{"formula": "single Au adatom at a close-packed step of Ir(100)", "xc": "RPBE", "relative energy of the lower-edge step site (terrace = 0) [eV]": -0.036}